Crystal; Case; Theory; Remark; Total electron-impact ionization cross section Q_ion(70 eV) [Å²]; Total electron-impact ionization cross section Q_ion(100 eV) [Å²]; Total electron-impact ionization cross section Q_ion(200 eV) [Å²]; Total electron-impact ionization cross section Q_ion(500 eV) [Å²]; Total electron-impact ionization cross section Q_ion(1000 eV) [Å²]
gaseous OMCTS; name: octamethylcyclotetrasiloxane; binary-encounter-Bethe (BEB) theory on Hartree-Fock orbitals with an ωB97M-V threshold; not checked against measurements; 38.2; 37.7; 30.3; 17.9; 10.9